DFT results

crystal	case	method	remark	reaction energy per molecule (from the uncoated surface and the gas, negative if favourable) [eV]
bare (100)-oriented copper surface	ordered monolayer of the amine C8H19N (R-NH2 → RNH2*, R = octyl), 5.26 × 10¹⁴ molecules/cm², 2 per cell	optB88-vdW on rev-vdW-DF2 geometries	not checked against measurements	-1.50